First-principles data

Within GGA-PBEsol, TaTi3Co12 (space group Immm) (at 4.5 GPa) is found to have an electronic density of states near the Fermi level (within about 0.4 eV) of 1.296 states/eV per atom, a spin polarization near the Fermi level of -34.62 % and a largest local spin magnetic moment μ_spin of 1.171 μB.